t-phase HfO2 (space group P42/nmc) with 12.5 cation% Sc and 6.25 cation% W, fully relaxed Hf26Sc4W2O64 supercell, one special quasi-random structure by r²SCAN+rVV10 (remark: the tetragonal cell is distorted, and is tetragonal only on average) => effective coordination number of Sc 6.8, mean bond length of Sc 2.179 Å, effective coordination number of Hf 6.7, mean bond length of Hf 2.134 Å, effective coordination number of W 5.1, mean bond length of W 1.875 Å
tetragonal (P42/nmc) Hf0.5Zr0.5O2 with Sc on 9.38% of the cation sites and V on 9.38% of the cation sites, stress-free, one quasi-random Hf13Zr13Sc3V3O64 cell by r²SCAN+rVV10 => effective coordination number of Sc 6.2, mean bond length of Sc 2.140 Å, effective coordination number of Hf 6.6, mean bond length of Hf 2.132 Å, effective coordination number of Zr 6.3, mean bond length of Zr 2.131 Å
orthorhombic antipolar ZrO2 (space group No. 61, Pbca) containing scandium on 12.5% of its cation sites and charge-balancing oxygen vacancies on 3.12% of its O sites, on a (111) polar-phase template at -2% epitaxial strain, in its own energetically favored orientation, one Zr28Sc4O62 quasirandom configuration by r²SCAN+rVV10 => effective coordination number of Sc 6.4, mean bond length of Sc 2.127 Å, effective coordination number of Zr 6.6, mean bond length of Zr 2.128 Å, effective coordination number of O 3.4, mean bond length of O 2.129 Å
ZrO2 in the antipolar Pbca structure, dual-substituted on the cation sublattice with 9.38% Sc and 9.38% V, fully relaxed Zr26Sc3V3O64 supercell, one special quasi-random structure by r²SCAN+rVV10 => effective coordination number of Sc 6.7, mean bond length of Sc 2.158 Å, effective coordination number of Zr 6.8, mean bond length of Zr 2.141 Å, effective coordination number of V 5.0, mean bond length of V 1.890 Å